First-principles data

According to HISS, FeMn5Ge3 in P6_3/mcm has a mean density of states in a window of roughly ±0.4 eV centred on EF of 0.370 states/eV per atom, an electron spin polarization in an energy window around EF of -29.36 % and a largest atomic spin magnetic moment of 3.988 Bohr magnetons.
According to HSE06 hybrid DFT, MgIr2In in P4/mmm has a mean density of states in a window of roughly ±0.4 eV centred on EF of 0.235 states/eV per atom.